First-principles data

| Crystal | Symmetry | Functional | Result |
|---|---|---|---|
| ZnCoFeTi | No. 47 | r2SCAN | Zn 3d orbital occupancy per atom 9.9; EF-referenced center of mass of the occupied Zn 3d partial DOS -7.30 eV |
| TaZr3C4 | No. 65 | r2SCAN | Zr 4d orbital occupancy per atom 2.8; Ta 5d orbital occupancy per atom 3.5; C 2p orbital occupancy per atom 3.3; EF-referenced center of mass of the occupied C 2p partial DOS -3.42 eV |